{"formula": "LiAlHO", "sg": "P2/m", "xc": "r2SCAN+rVV10", "net moment [μB/atom]": 0.00}